Calculated properties

GGA-PBEsol predicts that ordered Hg0.2Zn0.8Te (100) [I-4m2] (8.7 Å slab) has a specific surface energy of 0.28 J/m².
GGA-PBEsol predicts that LaRhAgGa2 (100) [P4/nmm] (4.3 Å slab) has a specific surface energy of 1.16 J/m².